{"compound": "Y2In2Se3S3", "space_group": "P1", "method": "r²SCAN+D3(BJ)", "remark": "doubtful", "orientationally averaged effective hole mass (harmonic average) [m_0]": 0.957}
{"compound": "CaZnTa2N2O4", "space_group": "I-42m", "method": "BLYP", "orientationally averaged effective hole mass (harmonic average) [m_0]": 0.424}
{"compound": "InGa5As5Sb", "space_group": "P3m1", "method": "DFT-HSE06", "remark": "doubtful: the gap is so narrow that the bands may be inverted", "orientationally averaged effective hole mass (harmonic average) [m_0]": 0.121}
{"compound": "ordered Na0.5Li0.5CuS", "space_group": "Imm2", "method": "r²SCAN+D3(BJ)", "orientationally averaged effective hole mass (harmonic average) [m_0]": 0.343, "enthalpy of mixing ΔH_mix from the P63/mmc end members NaCuS and LiCuS [meV atom⁻¹]": 16.45}
{"compound": "KGaSiS4", "space_group": "I-4", "method": "r²SCAN+D3(BJ)", "orientationally averaged effective hole mass (harmonic average) [m_0]": 1.715}
{"compound": "ordered Cd0.6Mg0.4S0.8Te0.2", "space_group": "R3m", "method": "TM", "orientationally averaged effective hole mass (harmonic average) [m_0]": 0.483}
{"compound": "GaAl4As5", "space_group": "I-4m2", "method": "DFT-PBEsol", "orientationally averaged effective hole mass (harmonic average) [m_0]": 0.203, "polycrystalline shear modulus in the Voigt-Reuss-Hill approximation [GPa]": 40.14, "polycrystalline Young's modulus (Hill) [GPa]": 101.5, "polycrystalline Poisson's ratio ν (Hill average)": 0.264, "empirical Vickers hardness estimate [GPa]": 6.061}
{"compound": "ZrRuIrAl", "space_group": "F-43m", "method": "r²SCAN+rVV10", "remark": "doubtful: the gap is so narrow that the bands may be inverted", "orientationally averaged effective hole mass (harmonic average) [m_0]": 0.111}
{"compound": "NaAgHgSiSeTe3", "space_group": "P1", "method": "DFT (LDA)", "orientationally averaged effective hole mass (harmonic average) [m_0]": 0.699}
{"compound": "RbAlSi", "space_group": "P63/mmc", "method": "rMGGAC", "orientationally averaged effective hole mass (harmonic average) [m_0]": 0.297}
{"compound": "CsKS", "space_group": "R-3m", "method": "DFT-r2SCAN", "remark": "doubtful", "orientationally averaged effective hole mass (harmonic average) [m_0]": 3.356}
{"compound": "LuYTl2Te3S", "space_group": "Pm", "method": "LMBJ", "orientationally averaged effective hole mass (harmonic average) [m_0]": 0.295}